Simulation summary

monoclinic V2Ti3N4 [No. 12] | PBEsol | formation energy per atom: -1.6 eV/atom
cubic CuNiCoSi [No. 216], substitutional Mn impurity at the Co site (MnCo), 1 in 8 | PBEsol | a: 5.530 Å | average bond length at the dopant site (8 nearest neighbors): 2.399 Å | relative change in mean atomic volume: 0.223 %